Computed values

At the HSE06 level, antiperovskite Li3SeH ((111) biaxial strain, ε∥ = +1%, ε⊥ = 0) shows a calculated band gap of 4.42 eV.

At the PBEsol level, Al4Ni2PtIr [I4mm, tetragonal] shows an elastic constant C33 of 220.1 GPa, an elastic constant C44 of 115.9 GPa, a Poisson's ratio (Hill average) of 0.357, a longitudinal speed of sound in a polycrystal of 5.306 km/s, a transverse speed of sound in a polycrystal of 2.505 km/s and an elastic Debye temperature of 357.5 K.

At the LDA level, Cu2AuSn [P4/mmm] (remark: doubtful: it includes the strain energy of another functional's geometry) shows an energy of formation of 0.02 eV/atom.

According to HSE06, CdLiKSe2 [C2/m, monoclinic] has an energy of formation of -1.14 eV/atom.